Simulation summary

Ni₂Sb₂ScZr [#122] by r²SCAN -> unscreened plasma energy of the conduction electrons 3.49 eV, lowest bare plasma energy over all polarisations 3.27 eV, first (lowest) plasmon energy 0.88 eV, transparency window width above the plasmon energy 0.00 eV, solar absorptance of an opaque sample 58 %, fraction of daylight transmitted by a 10-nm-thick film 26 %
Sc6Ni2Rh [Immm] by r²SCAN -> unscreened plasma energy of the conduction electrons 2.00 eV, lowest bare plasma energy over all polarisations 1.73 eV, first (lowest) plasmon energy 12.26 eV, localised surface plasmon Q factor (−ε_1/ε_2) for 633 nm light 0.00, solar absorptance of an opaque sample 44 %, fraction of daylight transmitted by a 10-nm-thick film 23 %
Al₂BaMg₂ [#139] by r²SCAN -> unscreened plasma energy of the conduction electrons 4.54 eV, lowest bare plasma energy over all polarisations 4.11 eV, first (lowest) plasmon energy 10.49 eV, localised surface plasmon Q factor (−ε_1/ε_2) for 633 nm light 0.29, solar absorptance of an opaque sample 42 %, fraction of daylight transmitted by a 10-nm-thick film 31 %
L12 Rh₃Ti by r²SCAN -> unscreened plasma energy of the conduction electrons 6.19 eV, first (lowest) plasmon energy 9.71 eV, localised surface plasmon Q factor (−ε_1/ε_2) for 633 nm light 0.04, solar absorptance of an opaque sample 33 %, fraction of daylight transmitted by a 10-nm-thick film 9 %, average interband dielectric loss factor ε″ over the 800–2500 nm band 43
Mo₉Ta₂ [#12] by r²SCAN -> unscreened plasma energy of the conduction electrons 6.60 eV, lowest bare plasma energy over all polarisations 6.39 eV, first (lowest) plasmon energy 11.03 eV, localised surface plasmon Q factor (−ε_1/ε_2) for 633 nm light 0.05, solar absorptance of an opaque sample 34 %, fraction of daylight transmitted by a 10-nm-thick film 15 %
Nb₄Sb₂Si [#140] by r²SCAN -> unscreened plasma energy of the conduction electrons 3.12 eV, lowest bare plasma energy over all polarisations 2.66 eV, first (lowest) plasmon energy 19.74 eV, solar absorptance of an opaque sample 47 %, fraction of daylight transmitted by a 10-nm-thick film 20 %, hyperbolic bandwidth 0.00 eV
Ta₂TiW [#225] by r²SCAN -> unscreened plasma energy of the conduction electrons 5.77 eV, first (lowest) plasmon energy 14.51 eV, localised surface plasmon Q factor (−ε_1/ε_2) for 633 nm light 0.10, solar absorptance of an opaque sample 36 %, fraction of daylight transmitted by a 10-nm-thick film 34 %, average interband dielectric loss factor ε″ over the 800–2500 nm band 36
VMnCoIr [Pmmm] by r²SCAN -> unscreened plasma energy of the conduction electrons 4.14 eV, lowest bare plasma energy over all polarisations 3.53 eV, first (lowest) plasmon energy 14.62 eV, solar absorptance of an opaque sample 41 %, fraction of daylight transmitted by a 10-nm-thick film 14 %, hyperbolic bandwidth 0.00 eV
CrFe4 [Fmmm] by r²SCAN -> unscreened plasma energy of the conduction electrons 5.25 eV, lowest bare plasma energy over all polarisations 4.39 eV, first (lowest) plasmon energy 7.29 eV, localised surface plasmon Q factor (−ε_1/ε_2) for 633 nm light 0.06, solar absorptance of an opaque sample 37 %, fraction of daylight transmitted by a 10-nm-thick film 18 %
Ba₂CuRhSb₂ [#187] by r2SCAN+rVV10 -> unscreened plasma energy of the conduction electrons 3.67 eV, lowest bare plasma energy over all polarisations 0.45 eV, first (lowest) plasmon energy 11.19 eV, solar absorptance of an opaque sample 56 %, fraction of daylight transmitted by a 10-nm-thick film 43 %, hyperbolic bandwidth 0.51 eV
C₈TaTi₇ [#225] by r²SCAN -> unscreened plasma energy of the conduction electrons 4.50 eV, first (lowest) plasmon energy 11.81 eV, solar absorptance of an opaque sample 51 %, fraction of daylight transmitted by a 10-nm-thick film 26 %, average interband dielectric loss factor ε″ over the 800–2500 nm band 11
RuSb₂Y [#129] by r²SCAN -> unscreened plasma energy of the conduction electrons 4.60 eV, lowest bare plasma energy over all polarisations 2.49 eV, first (lowest) plasmon energy 16.97 eV, localised surface plasmon Q factor (−ε_1/ε_2) for 633 nm light 0.48, solar absorptance of an opaque sample 39 %, fraction of daylight transmitted by a 10-nm-thick film 33 %
ZrPtIn [P-62c] by r²SCAN -> unscreened plasma energy of the conduction electrons 1.50 eV, lowest bare plasma energy over all polarisations 0.98 eV, first (lowest) plasmon energy 13.48 eV, solar absorptance of an opaque sample 46 %, fraction of daylight transmitted by a 10-nm-thick film 17 %, hyperbolic bandwidth 0.00 eV
BiInSn₂ [#139] by r2SCAN+rVV10 -> unscreened plasma energy of the conduction electrons 8.86 eV, lowest bare plasma energy over all polarisations 8.64 eV, first (lowest) plasmon energy 13.40 eV, localised surface plasmon Q factor (−ε_1/ε_2) for 633 nm light 2.4, solar absorptance of an opaque sample 11 %, fraction of daylight transmitted by a 10-nm-thick film 19 %
Rh2ZrGe [Cmcm] by r²SCAN -> unscreened plasma energy of the conduction electrons 3.83 eV, lowest bare plasma energy over all polarisations 3.14 eV, first (lowest) plasmon energy 17.76 eV, solar absorptance of an opaque sample 47 %, fraction of daylight transmitted by a 10-nm-thick film 23 %, hyperbolic bandwidth 0.00 eV
CaSi₃Sr [#63] by r²SCAN -> unscreened plasma energy of the conduction electrons 3.46 eV, lowest bare plasma energy over all polarisations 1.92 eV, first (lowest) plasmon energy 13.44 eV, localised surface plasmon Q factor (−ε_1/ε_2) for 633 nm light 0.09, solar absorptance of an opaque sample 51 %, fraction of daylight transmitted by a 10-nm-thick film 62 %